Simulation summary

We ran r²SCAN on F_O in a-InGaZnO₄ (cooling rate 3 K/ps) (host O site with Zn/Ga/In/In neighbours originally at 1.96/2.02/2.19/2.26 Å) (remark: a learned potential made the glass; not checked against measurements; one site in one model) and found that its Fermi level, counted upwards from the conduction band minimum, at which the ion takes two electrons and parts into a neutral O vacancy and a distant ion (charge +1) is 0.86 eV.